Calculated properties

crystal	space group	case	method	remark	ΔE_f [eV]
Ca2Pt4Ga3Al	P-4m2	neutral calcium self-interstitial, vs. pure elements, 30 atoms/cell	DFT (r2SCAN)	-	3.1
Au7In6Sb2	P-3m1	neutral Au vacancy (site 2 of 4), 45-atom cell, from the pure elements	DFT (r2SCAN)	doubtful	0.4
AgZn7Ga4	P-3m1	neutral Ag-on-Zn antisite (site 2 of 4), 48-atom cell, from the pure elements	hybrid DFT (HSE06)	doubtful: it includes the strain energy of another functional's geometry	0.1
TiTa3Mo4	P4/mmm	neutral missing tantalum atom (site 2 of 3), vs. pure elements, 32 atoms/cell	hybrid DFT (HSE06)	doubtful: it includes the strain energy of another functional's geometry	4.6
Cd2GeSe4	I-4	neutral Cd-on-Ge antisite, 35-atom cell, from the pure elements	DFT (r2SCAN)	-	1.7
PbSe	P-3m1	neutral missing selenium atom, Pb-rich case, periodic cell with 36 atoms	rSCAN	doubtful: the cells may differ in a second way, such as a distortion that only some of them made, so their differences needn't come from the stated change	0.8
Ru5Si3	P63/mcm	neutral H interstitial, 32-atom cell, Ru-rich	DFT (r2SCAN)	-	0.0
MgRh4Zn2In	P4/mmm	neutral In-on-Zn antisite (site 2 of 2), 32-atom cell, from the pure elements	BEEF-vdW	-	-0.2
ScHf3Al8	P3m1	neutral missing aluminum atom (site 3 of 4), vs. pure elements, 36 atoms/cell	DFT-PBEsol	-	1.9
ScGa3Al2N6	P-4m2	neutral missing aluminum atom, vs. pure elements, 48 atoms/cell	BEEF-vdW	doubtful: it includes the strain energy of another functional's geometry	8.5
La5Sb3Br	P63/mcm	neutral Sb-on-Br antisite, 36-atom cell, from the pure elements	hybrid DFT (HSE06)	doubtful: it includes the strain energy of another functional's geometry	1.4
MnIr4Ga3	I4/mmm	neutral gallium antisite on the manganese site, vs. pure elements, 32 atoms/cell	DFT (r2SCAN)	-	0.4
YScInN3	Imm2	neutral Sc-on-Y antisite, 30-atom cell, from the pure elements	DFT-PBEsol	-	-0.3
Nb2RhCo2	P4/mbm	neutral missing cobalt atom, vs. pure elements, 30 atoms/cell	DFT (r2SCAN)	-	0.6
IrCuAl2	Fm-3m	neutral missing aluminum atom, vs. pure elements, 32 atoms/cell	MS-PBEl	doubtful: it includes the strain energy of another functional's geometry	2.0
SnSi3C2Ge2	P3m1	neutral missing carbon atom (next to 3 Si and 1 Sn), vs. pure elements, 32 atoms/cell	DFT-PBEsol	-	-0.1
TiNbWAl9	Cm	neutral Al vacancy (next to 8 Al, 1 Nb and 3 Ti), 36-atom cell, from the pure elements	hybrid DFT (HSE06)	doubtful: it includes the strain energy of another functional's geometry	2.7
Ca2Au3Zn4Al	P-4m2	neutral aluminum antisite on the gold site (5-fold site), vs. pure elements, 30 atoms/cell	PET-MAD-S 1.6 (machine-learned potential)	-	1.1
Zr2TaGe2	P4/mbm	neutral missing zirconium atom, vs. pure elements, 40 atoms/cell	PET-MAD-S 1.6 (machine-learned potential)	-	3.4
ScCoAl5	P4/mmm	neutral missing aluminum atom (12-fold site), vs. pure elements, 28 atoms/cell	rev-vdW-DF2	doubtful: it includes the strain energy of another functional's geometry	1.9
ScPdGa4	P21/m	neutral palladium antisite on the gallium site (6-fold site), vs. pure elements, 24 atoms/cell	DFT-PBEsol	-	-1.0
CaScSb	I4/mmm	neutral Sc vacancy, 30-atom cell, from the pure elements	PET-MAD-S 1.6 (machine-learned potential)	-	0.7
Ca2FeSbO6	P21/c	neutral Fe-on-Ca antisite, 40-atom cell, from the pure elements	GAM	not the ground state; doubtful: it includes the strain energy of another functional's geometry	4.4
MgPbSSe	P-6m2	neutral lead antisite on the selenium site, vs. pure elements, 32 atoms/cell	rSCAN	doubtful: it includes the strain energy of another functional's geometry	3.5
Pd7Te	Fm-3m	neutral palladium antisite on the tellurium site, Te-rich case, periodic cell with 32 atoms	DFT (r2SCAN)	-	0.9
Ga3Al5As8	Pm	neutral As vacancy (site 3 of 8), 32-atom cell, from the pure elements	DFT (r2SCAN)	-	4.4
Ni3Sn7	Im-3m	neutral missing tin atom (7-fold site), Sn-rich case, periodic cell with 40 atoms	hybrid DFT (HSE06)	doubtful: it includes the strain energy of another functional's geometry	-0.2
GaAl3As4	P3m1	neutral As vacancy (site 4 of 8), 64-atom cell, from the pure elements	hybrid DFT (HSE06)	doubtful: it includes the strain energy of another functional's geometry	4.3
La7Ir3	P63mc	neutral missing lanthanum atom (site 1 of 3), Ir-rich case, periodic cell with 40 atoms	BLYP	doubtful: it includes the strain energy of another functional's geometry	1.1
Pd6Ag5Sn	P2/m	neutral palladium antisite on the silver site (next to 4 Ag and 8 Pd), vs. pure elements, 24 atoms/cell	optPBE-vdW	doubtful: it includes the strain energy of another functional's geometry	0.1
ordered Mg0.25Cd0.75O	Cmmm	neutral hydrogen interstitial, vs. pure elements, 32 atoms/cell	SCAN	doubtful: it includes the strain energy of another functional's geometry	1.0
IrPd3In4	P4/mmm	neutral missing indium atom (next to 6 In and 8 Pd), vs. pure elements, 32 atoms/cell	PET-OMAD-S (machine-learned potential)	-	1.5